DFT results

| crystal | system | method | remark | core-electron binding energy shift ΔCEBE of Zn 2p from the Zn mean in the defect-free film [eV] |
|---|---|---|---|---|
| amorphous InGaZnO4 | Zn atom (with a share of the trapped electrons; neighbours O at 1.98, 1.99 and 2.17 Å; nearest metal In at 2.57 Å; 1.68 Å from the defect) at an O vacancy (charge 0; the missing O was bonded to 3 In and 1 Zn; nearest metals In at 1.7 Å, Zn at 1.7 Å, In at 2.3 Å, In at 2.6 Å and Ga at 3.6 Å) | HSE06 ΔSCF on r2SCAN geometries | not checked against measurements; a learned potential made the glass | 0.49 |